* α-cristobalite SiO₂(101) at a hydroxyl coverage of 4.9 nm⁻² (one OH per silanol Si), reaction O-Si(SiCl3)Cl2* + H2O2 → O-Si(SiCl3)Cl(OOH)* + HCl (co-reactant's ligand exchange; following O-H* + Si2Cl6 → O-Si(SiCl3)Cl2* + HCl; the grafted Si is bonded to one O of the surface; SiCl3 = trichlorosilyl), 1.63 nm² supercell: transition-state theory on r2SCAN+rVV10 (remark: this method missed its lab check on barriers) log10 of the rate of crossing the barrier in s⁻¹ (from the gas at 1 Torr, per free site, 100 °C) -1.4, log10 of the rate of crossing the barrier in s⁻¹ (from the gas at 1 Torr, per free site, 200 °C) -1.0, log10 of the rate of crossing the barrier in s⁻¹ (from the gas at 1 Torr, per free site, 300 °C) -0.7, log10 of the rate of crossing the barrier in s⁻¹ (from the gas at 1 Torr, per free site, 400 °C) -0.5, log10 of the rate constant of crossing the barrier in s⁻¹ (from the adsorbed state, 100 °C) 1.2, log10 of the rate constant of crossing the barrier in s⁻¹ (from the adsorbed state, 200 °C) 3.4
* magnesium and tantalum co-doped zinc blende GaN, 16.7 at.% Mg and 8.33 at.% Ta on the cation sublattice, zero stress, one Ga₃₆Mg₈Ta₄N₄₈ special quasirandom structure (SQS): PBEsol (remark: not checked against measurements) lattice constant a 4.563 Å
* fluorinated monoclinic HfO₂(1̄11) with a surface F density of 18.3 × 10¹⁴ cm⁻², surface Hf atom (bonded to 5 F and 2 O, and to Cl of the adsorbate; 1.0 Å below the adsorbate-free surface's top heavy atom) beside intact adsorbed TaCl5, areal coverage of 0.76 per square nanometer: r2SCAN ΔSCF on r2SCAN+rVV10 geometries (remark: its lab check passed, but had no case like this; the surface is metastable, as it has a lower form; partly dissociated, with a bond stretched by over 18%; a bond of the surface opens; less sure for a transition metal in a compound) initial-state part of the Hf 4f7/2 shift (relative to the substrate's own line) 1.67 eV
* zinc-blende InAs in F-43m, interstitial Mg, charge +2, no free-carrier scattering, 1e20 defects/cm³: HSE06 (partly with r2SCAN force constants) + T-matrix and Boltzmann transport (remark: the same calculation in r2SCAN missed its lab check on dopants that give free carriers; the defect's scattering is probably a little low) reduction of the lattice thermal conductivity at 300 K 31 %, added thermal resistivity at 300 K 16 m K/kW
* reaction Rh(acac)(cod)* → Rh(cyclo[CH2CH2CHCHCH2CHCHCH])(acac)* + H* on Rh(111) precovered with 11.4 Al per nm², 1.57 nm² cell, acac: acetylacetonate, cod: 1,5-cyclooctadiene: harmonic transition-state theory on optB88-vdW//rev-vdW-DF2 (remark: the same calculation in rev-vdW-DF2 missed its lab check on clean surfaces' barriers; the layer has a lower arrangement that the search missed; the search may have missed a lower arrangement of the layer; may be too fast, as any rise to the separated fragments isn't counted) log10 of the reaction probability per collision from the gas (300 °C) 0.0
* cadmium(II) telluride (CdTe) in F4̄3m, shear plane (110), shear direction [11̄0], remaining stresses zero: r²SCAN stiffness of the softest long-wavelength acoustic wave (at 35% shear strain) 3.2 GPa, stiffness of the softest long-wavelength acoustic wave (at 45.5% shear strain) 3.9 GPa
* gaseous Cr(C12H20N)2 (C12H20N has SMILES CC(C)(C)c1ccc(C(C)(C)C)[n-]1), from the P4̄21c structure with 4 formula units per primitive unit cell: r2SCAN on an unrelaxed geometry taken from a crystal energy of the S = 2 state relative to the S = 1 state 112 kJ/mol, energy of the S = 0 state relative to the S = 1 state 143 kJ/mol
* CpAl(CH₃CH(CH₂)CH₃)(ads) → Al(CH₃CH(CH₂)CH₃)(ads) + Cp(ads) on the Al/Ru-terminated (110) surface of RuAl: rev-vdW-DF2 (remark: this method missed its lab check; an adsorbate's ring lies on the surface, and has nearly left its metal) activation barrier from the adsorbed reactant 0.11 eV